First-principles data

Crystal  System  Functional  Remark  Result
the reaction AlH(N(CH3)3)* → AlH* + N(CH3)3* on Al-terminated Al3Ta(110)  -  rev-vdW-DF2  this method missed its lab check  activation barrier from the adsorbed reactant 0.71 eV
monoclinic ZrO2  fluorine–hydrogen complex (F_{O}–H_{i}), ground-state structure at each charge state q  r²SCAN  the pair may not be bound; not checked against measurements  lowest principal value of the elastic dipole (positive if it expands the crystal) (charge +2, Fermi level at the valence band top) -5.1 eV; middle principal value of the elastic dipole (positive if it expands the crystal) (charge +2, Fermi level at the valence band top) 1.4 eV; highest principal value of the elastic dipole (positive if it expands the crystal) (charge +2, Fermi level at the valence band top) 8.6 eV
α-cristobalite SiO2(101) with 4.9 single silanols per nm²  S atom (in a molecule with no bond to the surface; bonded to H and C; accepting an H bond from O) of intact adsorbed PhSH, coverage 0.61 per nm²  HSE06 ΔSCF on r²SCAN+rVV10 geometries  not checked against measurements  core-level S 2p3/2 binding-energy shift (relative to S bonded to H and C in gaseous PhSH) -0.17 eV
amorphous WO3 with 4.1 OH/nm² (model of the native oxide on W)  reaction [C4H12NSi]H* + Ru(EtCp)2 → [C4H12NSi]Ru(EtCp)* + EtCpH (Ru(EtCp)2 = bis(ethylcyclopentadienyl)ruthenium) at a full inhibitor layer of bis(dimethylamino)dimethylsilane (bound by SiMe2(NMe2)2 + 2 H* → SiC4H13N* + C2H7N; 2.0 per nm²), at a gas pressure of 10 Pa, in a 1.46 nm² simulation cell  transition-state theory on HSE06-D3(BJ)//r²SCAN+rVV10  not checked against measurements; a structure isn't fully relaxed; from a constrained structure, not a true saddle; one patch of a glass that a learned potential made; with estimated vibrations  Arrhenius activation energy of the reaction from the adsorbed state (250 °C) 5.07 eV; log10 of the rate constant of the reaction from the adsorbed state in s⁻¹ (250 °C) -35.7; log10 of the reaction probability per collision (250 °C) -46.6
fluorinated monoclinic HfO2(-111) surface at a F coverage of 18.3 nm⁻²  ligand transfer F* + Hhfac → hfac* + HF, which hands hfac to a top Hf atom (originally bonded to 5 F and 3 O), lateral cell area of 1.31 nm²  transition-state theory on ωB97M-V//r²SCAN+rVV10  r2SCAN+rVV10 missed its lab check on barriers; the barrier may be largely the molecule's release from another site; the starting site has a lower form; the surface is metastable, as it has a lower form  log10 of the rate of crossing the barrier in s⁻¹ (from the gas at 1 Torr, per free site, 150 °C) -5.3; log10 of the rate of crossing the barrier in s⁻¹ (from the gas at 1 Torr, per free site, 250 °C) -4.5; log10 of the rate of crossing the barrier in s⁻¹ (from the gas at 1 Torr, per free site, 350 °C) -3.9; log10 of the rate constant of crossing the barrier in s⁻¹ (from the adsorbed state, 150 °C) -0.9; log10 of the rate constant of crossing the barrier in s⁻¹ (from the adsorbed state, 250 °C) 1.7; log10 of the rate constant of crossing the barrier in s⁻¹ (from the adsorbed state, 350 °C) 3.4
aqueous-phase scission of the tin–oxygen bond in Sn(OH)3-OSn(OH)3 (a molecular model for SnO2) by HF  no further explicit waters, etchant at 1 mol/L, a path on which the metal first binds the new group  r²SCAN-D4/SMD//B3LYP-D4  this method missed its lab check; in ωB97M-V/SMD it lies below a neighboring minimum, so is no barrier from that side; includes the metal's uptake of water; the metal may hold too few waters; forms with a further bridge, which can be much lower, were left out  Gibbs energy of the first transition state relative to the separated reactants (Sn-F forms and H transfer, 25 °C) -9.4 kJ/mol
Ge-doped rocksalt AlN with Ge on 12.5% of cation sites and charge-compensating cation vacancies on 4.17%  0 GPa, Al40Ge6N48 quasirandom supercell, single configuration  LDA  the same calculation in r2SCAN+rVV10 missed its lab check  energy relative to the wurtzite phase 233.6 meV per formula unit
bare TiN(100) surface  reaction [C4H9S]* + MoOCl4 → Cl* + [C4H9S]MoOCl3 at a full inhibitor layer of butanethiol (bound by BuSH → C4H9S* + ½ H2; 5.6 per nm²), at a gas pressure of 10 Pa, in a 1.78 nm² simulation cell  transition-state theory on rev-vdW-DF2//r²SCAN+rVV10  not checked against measurements; from a constrained structure, not a true saddle; the products lie above the transition state; the reference layer relaxed to a lower form; the top may be a constrained point on the way into the layer; with estimated vibrations  log10 of the reaction probability per collision (400 °C) -16.2
one Zn interstitial in carbon-doped oxide (SiCOH) with one in four bridges being CH2  Fermi energy at midgap  r²SCAN+rVV10 on r²SCAN geometries  not checked against measurements; the glass is a bond-switching model; no lower charge was tried  most stable charge state 0.00 e
wurtzite AlN with Be on 12.5% of the cation sites and Zr on 12.5% of the cation sites  stress-free, one quasi-random Al36Be6Zr6N48 cell  GGA-PBEsol  not checked against measurements  lattice constant a 3.164 Å; lattice constant c 4.912 Å
gaseous WF5(OH)  name: pentafluoro(hydroxo)tungsten  ωB97M-V without VV10//ωB97X-D3(BJ)  not checked against measurements  mean static electronic polarizability 7.59 Å³
SiMe3(NMe2) adsorbed on Si(100)-(2×1), with one Cl on each dimer atom  intact molecule, surface coverage 0.85 nm^-2  RPA+rSE@PBEsol//r²SCAN+rVV10  not checked against measurements  adsorption energy (negative if bound) -0.51 eV
SiBr3I adsorbed on Si-terminated C49-TiSi2(021) (axes a < c < b)  -  detailed balance with unit sticking on optB88-vdW//rev-vdW-DF2  the same calculation in rev-vdW-DF2 missed its lab check on binding energies  log10 of the desorption rate constant in s⁻¹ (200 °C) 10.0; log10 of the desorption rate constant in s⁻¹ (300 °C) 11.1; log10 of the desorption rate constant in s⁻¹ (400 °C) 11.9
the (20-25) twin boundary in WC-type WC  -  GGA-PBEsol  not checked against measurements; a lower structure may exist  grain boundary energy 2.918 J/m²
the aqueous cleavage of the Si-O bond of Si(CH3)2F-OSiH3 (a cluster model of a low-k organosilicate) by H3PO4  3 further explicit waters, etchant at 1 mol/L, associative path  B3LYP-D4/C-PCM  this method missed its lab check  Gibbs energy rise at 25 °C (between the two points that set ωB97M-V's barrier) 83.9 kJ/mol
hydrogenated amorphous silicon nitride (SiN:H) with 20% H (modelled as Si44N62H26)  one Ar atom, at one cell's bottleneck, in a ring of 7 Si and 7 N atoms, centred 1.72 Å from the nearest atom of the undisturbed glass, closest contact Ar to H 2.33 Å  r²SCAN on r²SCAN+rVV10 geometries  not checked against measurements; the glass is a bond-switching model; bonds of the glass change  barrier to permeation (highest point of the easiest path through the glass, relative to the free gas) 3.48 eV; barrier to diffusion (highest point of the easiest path through the glass, relative to the lowest site) 2.80 eV